With DFT (r2SCAN), we obtain for orthorhombic BeSiN2 (Pna2_1) (at 10 GPa) a static dielectric constant κ of 8.1.